{"formula": "lanthanum tetrahydride", "sg": "I4/mmm", "xc": "r²SCAN+rVV10, from the Fermi surface", "average plasma frequency [eV]": 4.91}